DFT results

r2SCAN predicts that ScZrPdAu [Pmm2] has an electron occupation of the 3d subshell per scandium atom of 1.8, an occupied Sc 3d band center relative to the Fermi level of -2.36 eV, an electron occupation of the 4d subshell per zirconium atom of 3.1, an occupied Zr 4d band center relative to the Fermi level of -2.15 eV, an electron occupation of the 4d subshell per palladium atom of 9.2 and an occupied Pd 4d band center relative to the Fermi level of -3.65 eV. r2SCAN gives Ca₂TaPt₄Ga₃ [#115] an electron occupation of the 4p subshell per gallium atom of 2.5 and an occupied Ga 4p band center relative to the Fermi level of -3.41 eV. r2SCAN predicts that FeV₄S₈ [#194] has an electron occupation of the 3d subshell per iron atom of 6.4, an occupied Fe 3d band center relative to the Fermi level of -3.16 eV, an electron occupation of the 3d subshell per vanadium atom of 3.9, an occupied V 3d band center relative to the Fermi level of -2.58 eV, an electron occupation of the 3p subshell per sulfur atom of 4.5 and an occupied S 3p band center relative to the Fermi level of -3.88 eV. r2SCAN predicts that La₆Pt₂Sn [#71] has an electron occupation of the 5s subshell per tin atom of 1.4, an occupied Sn 5s band center relative to the Fermi level of -7.26 eV, an electron occupation of the 5p subshell per tin atom of 2.9 and an occupied Sn 5p band center relative to the Fermi level of -1.89 eV. r2SCAN predicts that CeRu4Sb12 [Im-3] has an electron occupation of the 5s subshell per antimony atom of 1.6, an occupied Sb 5s band center relative to the Fermi level of -9.13 eV, an electron occupation of the 5p subshell per antimony atom of 3.2 and an occupied Sb 5p band center relative to the Fermi level of -2.85 eV. r2SCAN predicts that Ag₆Al [#12] has an electron occupation of the 4d subshell per silver atom of 9.8, an occupied Ag 4d band center relative to the Fermi level of -5.01 eV, an electron occupation of the 3p subshell per aluminum atom of 2.7 and an occupied Al 3p band center relative to the Fermi level of -3.44 eV. r2SCAN predicts that La₃Cu₄Ga₂ [#12] has an electron occupation of the 4s subshell per gallium atom of 1.3, an occupied Ga 4s band center relative to the Fermi level of -6.26 eV, an electron occupation of the 4p subshell per gallium atom of 2.4 and an occupied Ga 4p band center relative to the Fermi level of -2.04 eV. r2SCAN gives Ca₂Pd₃PtGe₄ [#115] an electron occupation of the 4p subshell per germanium atom of 3.0 and an occupied Ge 4p band center relative to the Fermi level of -3.43 eV. r2SCAN gives TiCo₃Ga₂ [#123] an electron occupation of the 4p subshell per gallium atom of 2.5 and an occupied Ga 4p band center relative to the Fermi level of -4.43 eV. r2SCAN+rVV10 predicts that Sr2LaGaO [P4/mmm] has an electron occupation of the 4p subshell per gallium atom of 3.1, an occupied Ga 4p band center relative to the Fermi level of -0.89 eV, an electron occupation of the 2p subshell per oxygen atom of 5.1 and an occupied O 2p band center relative to the Fermi level of -5.06 eV. r2SCAN gives ScGaAl [#194] an electron occupation of the 3d subshell per scandium atom of 2.0, an occupied Sc 3d band center relative to the Fermi level of -1.87 eV, an electron occupation of the 4s subshell per gallium atom of 1.0, an occupied Ga 4s band center relative to the Fermi level of -7.43 eV, an electron occupation of the 4p subshell per gallium atom of 2.5 and an occupied Ga 4p band center relative to the Fermi level of -3.35 eV. r2SCAN predicts that CaPd2Ge [Cmcm] has an electron occupation of the 4d subshell per palladium atom of 9.4, an occupied Pd 4d band center relative to the Fermi level of -3.14 eV, an electron occupation of the 4s subshell per germanium atom of 1.5, an occupied Ge 4s band center relative to the Fermi level of -8.90 eV, an electron occupation of the 4p subshell per germanium atom of 3.1 and an occupied Ge 4p band center relative to the Fermi level of -3.43 eV. r2SCAN+rVV10 gives Sr3La3YTe8 [R-3m] an electron occupation of the 5p subshell per tellurium atom of 4.8 and an occupied Te 5p band center relative to the Fermi level of -3.54 eV. r2SCAN+U gives NiCo₂Mn₃(PO₄)₆ [#1] an electron occupation of the 3p subshell per phosphorus atom of 1.0, an occupied P 3p band center relative to the valence band maximum of -5.66 eV, an electron occupation of the 2p subshell per oxygen atom of 5.0 and an occupied O 2p band center relative to the valence band maximum of -3.53 eV. r2SCAN gives Tb(SO₄)(OH) [#14] an electron occupation of the 5d subshell per terbium atom of 1.1, an occupied Tb 5d band center relative to the valence band maximum of -3.62 eV, an electron occupation of the 1s subshell per hydrogen atom of 0.3, an occupied H 1s band center relative to the valence band maximum of -5.10 eV, an electron occupation of the 3p subshell per sulfur atom of 1.2 and an occupied S 3p band center relative to the valence band maximum of -6.20 eV. r2SCAN+U predicts that EuFe₂(SeO₃)₄ [#10] has an electron occupation of the 5d subshell per europium atom of 0.9, an occupied Eu 5d band center relative to the Fermi level of -4.69 eV, an electron occupation of the 4f subshell per europium atom of 6.5, an occupied Eu 4f band center relative to the Fermi level of -0.68 eV, an electron occupation of the 3d subshell per iron atom of 5.7 and an occupied Fe 3d band center relative to the Fermi level of -6.47 eV.